Simulation summary

formula, system, theory, remark, result
"dissociation of adsorbed Si3H8 into adsorbed SiH3SiHSiH3 and H on the F-covered, Si-terminated TaSi2(10-12) surface (15.7 F nm⁻²)", cell cross-section 1.53 nm^2, optB88-vdW//rev-vdW-DF2, "the same calculation in rev-vdW-DF2 missed its lab check on clean surfaces' barriers; the surface itself rearranges; the layer rearranges into a lower form than its reference; an adsorbed state may be short-lived; it may split as it lands; the layer has a lower arrangement that the search missed; counts from the reactant's rearranged layer; the top may be too high, as its layer is in a higher form than the reactant's; the search may have missed a lower arrangement of the layer; may include a further rebuilding of the surface", activation barrier from the adsorbed reactant 1.36 eV
CHNH2(ads) → CNH2(ads) + H(ads) on Al-terminated Ni2Al3(10-11), -, r2SCAN+rVV10//rev-vdW-DF2, the same calculation in rev-vdW-DF2 missed its lab check, activation barrier from the adsorbed reactant 1.43 eV
SiH3CH3* → CH3* + SiH3* on C54-TiSi2(111) (Si-terminated) with 5.9 I/nm² preadsorbed, cell cross-section 1.36 nm^2, rev-vdW-DF2, this method missed its lab check on clean surfaces' barriers; the layer has a lower arrangement that the search missed; DFT didn't follow the whole path, activation barrier from the adsorbed reactant 1.59 eV; energy of the transition state relative to the gas-phase reactant 1.25 eV
reaction Ru(tmm)(CO)3* → Ru(CH2C(CH)CH2)(CO)3* + H* on Al-terminated RuAl(100) precovered with 22.3 Ru per nm², "1.61 nm² cell, tmm: trimethylenemethane", rev-vdW-DF2, this method missed its lab check on clean surfaces' barriers; an adsorbed state may be short-lived; it may split as it lands; the program warned about an electronic state; the search may have missed a lower arrangement of the layer, activation barrier from the adsorbed reactant 0.41 eV